Q: What does r2SCAN give for Co substituting for Al at the coincidence interface of Al3Sc(111) with O-terminated α-quartz SiO2(0001) (most stable site, one solute atom per 0.87 nm², matched at 3:4 surface cells, rotated by 30°, SiO2 strained by 1.7% and 1.7%) (remark: an idealized interface, with no sites tried inside the SiO2; the partner has distorted; a lower structure may exist)?
A: The d_min(Co-Al) at the Co solute is 2.24 Å, the Bader charge on the Co solute atom is -4.05 e, the Hirshfeld magnetic moment of the Co solute is 0.00 μB and the Voronoi atomic volume of segregated Co is 13.4 Å^3.

Task: estimate the r2SCAN result for Co substituting for Al at the Σ5 (310)[001] symmetric tilt grain boundary in CsCl-type RuAl (most stable site, one solute atom per 0.84 nm²).
Answer: d_min(Co-Al) at the Co solute 2.44 Å, d_min(Co-Ru) at the Co solute 2.52 Å, Bader charge on the Co solute atom -0.03 e, Hirshfeld magnetic moment of the Co solute 2.03 μB and Voronoi atomic volume of segregated Co 15.0 Å^3